Calculated properties

[r2SCAN on HSE06 geometries] wurtzite GaN, aluminum–nitrogen defect pair (Al_{Ga}–N_{i}), charge 0, spin 1/2, about C1 symmetry, nucleus: Ga with 4 N at 1.91 to 1.95 Å, 2.49 Å from the atom with the most spin: quadrupole coupling eQVzz/h of ⁶⁹Ga = 30.7 MHz, net spin on the atom (in its Voronoi cell) = 0.031 electrons